First-principles data

Calculations on Ta on Ga's site in ZnInGaO4 (space group R3m) (ordered model, charge +2, no free-carrier scattering, averaged over directions) with HSE06 (partly with r2SCAN force constants) + T-matrix and Boltzmann transport (remark: the same calculation in r2SCAN missed its lab check on dopants that give free carriers; the defect's scattering is probably a little low; the real, disordered material conducts heat much less well) yield a threshold defect concentration (10% decrease in lattice thermal conductivity κ_lat, 300 K) of 4.1e+19 per cm³ and a threshold defect concentration (50% decrease in lattice thermal conductivity κ_lat, 300 K) of 6.8e+20 per cm³.

With detailed balance with unit sticking on rev-vdW-DF2, we obtain for the MoO2F2 adsorbate on Mo(111) (remark: this method missed its lab check on binding energies) a log10 of the rate constant for desorption in s⁻¹ at 200 °C of -39.4, a log10 of the rate constant for desorption in s⁻¹ at 300 °C of -29.3 and a log10 of the rate constant for desorption in s⁻¹ at 400 °C of -22.2.

With r2SCAN+rVV10, we obtain for monoclinic (P21/c) ZrO2 with Gd on 12.5% of the cation sites and Nb on 12.5% of the cation sites (stress-free, one quasi-random Zr24Gd4Nb4O64 cell) (remark: not checked against measurements) a pseudocubic lattice parameter, shortest axis of 5.139 Å, a length of the middle pseudocubic axis of 5.266 Å and a longest pseudocubic lattice parameter of 5.287 Å.

Calculations on the sulfur vacancy near the interface between hexagonal BN and monolayer MoS2 (1.5 Å into the monolayer MoS2 from interface 1, total charge +1, reaction: H in the S vacancy → the vacancy + H on a nearby anion) with HSE06+D3(BJ) (remark: one path at one site in one model; may include a change elsewhere in the stack; not checked against measurements) yield a forward reaction barrier of 1.74 eV, a reverse barrier of 1.20 eV and an energy of reaction (final minus initial state) of 0.54 eV.

With r2SCAN-D4//ωB97X-D3(BJ), we obtain for the gas-phase ion-pair formation e⁻ + SnMe3(OMe) → SnMe2(OMe)⁺ + CH3⁻ + e⁻ (remark: not checked against measurements) a 0 K thermochemical limit for the reaction of 9.33 eV.

With transition-state theory on r2SCAN-D4//PBE0-D3(BJ), we obtain for the gas-phase reaction Zr(MeCp)2Me(OMe) → Zr(MeCp)2HMe + HCHO (remark: not checked against measurements; the saddle lies below the separated products) a log10 of the first-order rate coefficient at the high-pressure limit, in s⁻¹, at 200 °C of -13.3, a log10 of the first-order rate coefficient at the high-pressure limit, in s⁻¹, at 300 °C of -8.8 and a log10 of the first-order rate coefficient at the high-pressure limit, in s⁻¹, at 400 °C of -5.6.

Calculations on oxygen vacancy with incorporated hydrogen near the interface between amorphous Al2O3 and the amorphous InGa3Zn2O8 beneath it (1.2 Å into the amorphous Al2O3 from interface 1) with HISS (remark: one site in one model; the passivant doesn't stay bonded at the defect; includes a wider rearrangement of the stack; its depth differs with its charge; the same calculation in HSE06 missed its lab check) yield a +3/+1 trap level above the valence band edge of amorphous InGa3Zn2O8 of 3.41 eV.

Calculations on ruthenium aluminide (RuAl) (space group #221) (in tension along [221], other stresses relaxed) with r²SCAN (remark: run without spin, though a magnetic state lies lower at the highest stress) yield a stored elastic energy at 1% elongation of 1.3 meV per atom, a stored elastic energy at 2.5% elongation of 7.7 meV per atom, a stored elastic energy at 5% elongation of 28.8 meV per atom, a stored elastic energy at 7.5% elongation of 60.6 meV per atom, a stored elastic energy at 10% elongation of 100.4 meV per atom and a stored elastic energy at 12.5% elongation of 145.9 meV per atom.

Calculations on the gas-phase reaction MoOF4 + Si(OCH3)(OSiH3)3 → MoO(OSi(OSiH3)3)F3 + CH3F (second reactant: a molecular model of a methoxy group; surface modeled: silica) with ωB97X-D3(BJ) (remark: the new group bends back onto the metal, which a surface may not allow) yield a S(products) − S(reactants) at 298 K and 1 bar of -45.4 J/(mol K) and a vibrational zero-point term in ΔrH of 1.0 kJ/mol.

With HSE06-D3(BJ) on r2SCAN+rVV10 geometries, we obtain for a single HF molecule on pristine free-standing 2D SiO2 (hexagonal bilayer) (in its well within the opening) a calculated Γ-point band gap (84-atom sheet supercell) of 7.36 eV.

With r2SCAN+rVV10, we obtain for GaN (wurtzite), In content 16.7% of cation sites ((0001) film at -1% biaxial strain, one quasi-random Ga40In8N48 cell) (remark: not checked against measurements) a static dielectric constant perpendicular to c at fixed strain of 9.82 and a c-axis static dielectric constant, strain-clamped of 11.05.

Calculations on gaseous CuCl(CO) (name: carbonylchlorocopper) with binary-encounter-Bethe (BEB) theory on Hartree-Fock orbitals with an ωB97M-V threshold (remark: not checked against measurements; Hartree-Fock's electronic state may differ from DFT's) yield a total electron ionization cross section at 100 eV of 8.60 Å², a total electron ionization cross section at 200 eV of 7.47 Å², a total electron ionization cross section at 500 eV of 4.88 Å² and a total electron ionization cross section at 1000 eV of 3.13 Å².

With rev-vdW-DF2 on r2SCAN+rVV10 geometries, we obtain for the reaction Si-O + HF → Si-F + H-O of one molecule with one Si-O bond in borosilicate glass with four B to 15 Si (modelled as Si30B8O72) (at one 1.63 Å bond picked for a low product, with the attacked Si bonded to 4 O, and the leaving O to 1 B and 1 Si at an angle of 137° to the bond) (remark: barely checked against measurements; the glass is a bond-switching model; probably about 0.2 eV too low, to judge by coupled cluster on molecules) a barrier height ΔE‡ relative to the infinitely separated molecule and glass of 0.63 eV and an activation energy Ea from the lowest-energy pre-reaction state at the bond of 0.81 eV.

With a collision-limit estimate on PBE0-D3(BJ), we obtain for the gas-phase reaction Ru(CO)4(NH3) → Ru(CO)4 + NH3 (remark: not checked against measurements) an upper limit of log10 k∞ (k∞ in s⁻¹) at 200 °C of 7.6, an upper limit of log10 k∞ (k∞ in s⁻¹) at 300 °C of 9.4 and an upper limit of log10 k∞ (k∞ in s⁻¹) at 400 °C of 10.6.

Calculations on polar orthorhombic ZrO2 (space group 29) with cation-site Y at 6.25% and compensating O vacancies on 1.56% of the O sublattice (clamped to the polar phase's (001) plane at +3% biaxial strain, in its own lowest orientation, one quasi-random Zr30Y2O63 cell) with r²SCAN (remark: not checked against measurements) yield a calculated E_gap (counting any defect levels) of 3.90 eV.

With r²SCAN, we obtain for a Zn atom (bonded to 4 O at 1.91 to 2.07 Å) in amorphous In-Ga-Zn oxide (In:Ga:Zn = 1:1:4) (defect-free, quenched sample 3) (remark: such values missed their lab check; a learned potential made the glass) a ⁶⁷Zn quadrupolar coupling constant C_Q of -19.1 MHz and an EFG asymmetry parameter η of 0.69.